{"formula": "Nd₃Ru₄Os₂P₆", "sg": "I4/mmm", "xc": "r²SCAN", "shear modulus [GPa]": 77, "Young's modulus (Y) [GPa]": 199}
{"formula": "CaPd₂Ge₂", "sg": "I4/mmm", "xc": "r²SCAN", "shear modulus [GPa]": 31, "Young's modulus (Y) [GPa]": 84}
{"formula": "Cd₃P₂", "sg": "Pn3̄m", "experiment": "Cd3P2 (P42/nmc): Young's modulus = 60.5 GPa (polycrystal, ultrasonic wave velocities)", "xc": "r2SCAN+rVV10", "shear modulus [GPa]": 26, "Young's modulus (Y) [GPa]": 68}
{"formula": "Ca₂In₃", "sg": "P4/mbm", "xc": "r²SCAN", "shear modulus [GPa]": 21, "Young's modulus (Y) [GPa]": 54}
{"formula": "MnFe₃", "sg": "P6₃/mmc", "xc": "GGA-PBE", "shear modulus [GPa]": 140, "Young's modulus (Y) [GPa]": 333}
{"formula": "Ti₅In", "sg": "Cmmm", "xc": "r²SCAN", "shear modulus [GPa]": 52, "Young's modulus (Y) [GPa]": 135}
{"formula": "LiBeN", "sg": "P2₁/c", "xc": "GGA-PBE", "shear modulus [GPa]": 75, "Young's modulus (Y) [GPa]": 180}
{"formula": "LaNiAl2", "sg": "Cmcm", "xc": "r²SCAN", "shear modulus [GPa]": 45, "Young's modulus (Y) [GPa]": 115}
{"formula": "half-Heusler VRuSb", "sg": "F-43m", "xc": "r2SCAN+rVV10", "shear modulus [GPa]": 55, "Young's modulus (Y) [GPa]": 149}
{"formula": "monoclinic Li₃InCl₆", "xc": "r2SCAN+rVV10", "shear modulus [GPa]": 17, "Young's modulus (Y) [GPa]": 42}
{"formula": "GdRhH2", "sg": "P4/mmm", "xc": "r²SCAN", "shear modulus [GPa]": 35, "Young's modulus (Y) [GPa]": 95}
{"formula": "K₂Mg₂W₂O₉", "sg": "P321", "xc": "r2SCAN+rVV10", "shear modulus [GPa]": 40, "Young's modulus (Y) [GPa]": 104}